Calculated properties

crystal; space group; method; result
tetragonal Mn5B3; #140; r2SCAN; "average linear thermal expansivity at room temperature 10.1 ×10⁻⁶ K⁻¹; mean CLTE, 300 K to 1000 K 12.1 ×10⁻⁶ K⁻¹; direction-averaged linear thermal expansivity at room temperature from a full quasi-harmonic calculation 10.6 ×10⁻⁶ K⁻¹; electronic part of the thermal expansion 0.2 ×10⁻⁶ K⁻¹; Gruneisen constant at room temperature 1.55; thermal pressure slope αV·KT at room temperature 5.4 MPa/K"
CoNiSi4; P4/mmm; r2SCAN; "average linear thermal expansivity at room temperature 8.3 ×10⁻⁶ K⁻¹; mean CLTE, 300 K to 1000 K 9.5 ×10⁻⁶ K⁻¹; direction-averaged linear thermal expansivity at room temperature from a full quasi-harmonic calculation 8.7 ×10⁻⁶ K⁻¹; Gruneisen constant at room temperature 1.67; thermal pressure slope αV·KT at room temperature 4.6 MPa/K; zero-point lattice expansion ΔV/V 0.65 % of volume"
tetragonal MnGa2Se4; #82; r2SCAN; "average linear thermal expansivity at room temperature 8.3 ×10⁻⁶ K⁻¹; mean CLTE, 300 K to 1000 K 8.8 ×10⁻⁶ K⁻¹; direction-averaged linear thermal expansivity at room temperature from a full quasi-harmonic calculation 8.6 ×10⁻⁶ K⁻¹; Gruneisen constant at room temperature 0.62; thermal pressure slope αV·KT at room temperature 0.96 MPa/K; zero-point lattice expansion ΔV/V 0.37 % of volume"
Heusler Ni2ZrIn; #225; r2SCAN; "average linear thermal expansivity at room temperature 12.5 ×10⁻⁶ K⁻¹; mean CLTE, 300 K to 1000 K 12.9 ×10⁻⁶ K⁻¹; direction-averaged linear thermal expansivity at room temperature from a full quasi-harmonic calculation 13.5 ×10⁻⁶ K⁻¹; electronic part of the thermal expansion 0.1 ×10⁻⁶ K⁻¹; Gruneisen constant at room temperature 2.15; thermal pressure slope αV·KT at room temperature 5.6 MPa/K"